Compound; Symmetry; Functional; Remark; Formation energy [eV atom⁻¹]; expt.
tetragonal CuPt5Zn2; I4/mmm, #139; r2SCAN; -; -0.4; -
orthorhombic O4PbSr3; Amm2, #38; HSE06; -; -2.3; -
monoclinic CsScTe2; C2/c, #15; HSE06; -; -1.4; -
orthorhombic niobium subnitride; Pnnm, #58; OFR2; doubtful: it includes the strain energy of another functional's geometry; -1.1; Nb2N (phase not stated): formation enthalpy = -59.9 kcal/mol, or -0.866 eV/atom (298 K)
CaLu2SnO6; R3; SevenNet-0 (machine-learned potential); -; -3.0; -
cubic AuNi7; Fm-3m, #225; PBEsol; -; 0.1; -
rhombohedral Pb3S2Se2Zn; R3m, #160; PET-OMat-S (machine-learned potential); -; -0.5; -
orthorhombic cadmium orthosilicate; Fddd, #70; PBEsol; -; -1.9; -
CGe2Si5; P3m1; HSE06; -; 0.3; -
Mg3Pt6CoNi2; C2/m; LDA; doubtful: it includes the strain energy of another functional's geometry; -0.4; -
trigonal Pt3SSe4Te; P3m1, #156; r2SCAN+D3(BJ); -; -0.4; -
trigonal ordered ZnSe0.625Te0.375; P3m1, #156; r2SCAN; -; -0.7; -
trigonal strontium nitride hydride; P-3m1, #164; HSE06; -; -0.6; -
orthorhombic MgPb3S2Se2; Pmm2, #25; vdW-DF2; -; -0.8; -
orthorhombic Co2MnY2; Immm, #71; HSE06; doubtful; -0.1; -
monoclinic ordered Bi2AsSe0.5S1.5; Cm, #8; PBEsol; -; -0.2; -